Simulation summary

| crystal | symmetry | functional | remark | ratio of bulk to shear moduli (K/G) | vl [km/s] | speed of sound (transverse waves) [km/s] | mean sound velocity vm [km/s] | Debye temperature (ΘD) [K] | lower limit of lattice thermal conductivity [W/mK] |
|---|---|---|---|---|---|---|---|---|---|
| ordered BaRhSn₀.₅Si₀.₅ | P4mm | r2SCAN+rVV10 | metallic, and in good metals electrons carry most of the heat | 1.59 | 3.10 | 1.81 | 2.01 | 194 | 0.39 |
| TeS₂O₈ | C2/m | r2SCAN+rVV10 | - | 2.33 | 3.33 | 1.74 | 1.94 | 244 | 0.67 |
| Sb₅Se₈ | F4̄3m | r2SCAN+rVV10 | metallic, and in good metals electrons carry most of the heat | 7.87 | 2.71 | 0.89 | 1.02 | 96 | 0.25 |
| SnSc₄SbTe₂ | P2/m | r2SCAN+rVV10 | metallic, and in good metals electrons carry most of the heat | 1.65 | 4.70 | 2.72 | 3.02 | 306 | 0.65 |
| In₄Zn₂Sc₃ | C2/m | DFT (r2SCAN) | metallic, and in good metals electrons carry most of the heat | 1.60 | 4.66 | 2.72 | 3.02 | 327 | 0.74 |
| Y3RhPt2InSn2 | Amm2 | DFT (r2SCAN) | metallic, and in good metals electrons carry most of the heat | 2.37 | 4.32 | 2.25 | 2.51 | 270 | 0.64 |
| CoTa₅ | C2/m | DFT (r2SCAN) | metallic, and in good metals electrons carry most of the heat | 2.62 | 4.39 | 2.21 | 2.48 | 288 | 0.75 |
| ordered Zr₂Ga₀.₅Al₀.₅C | P6̄m2 | DFT (r2SCAN) | metallic, and in good metals electrons carry most of the heat | 1.39 | 6.69 | 4.05 | 4.48 | 516 | 1.2 |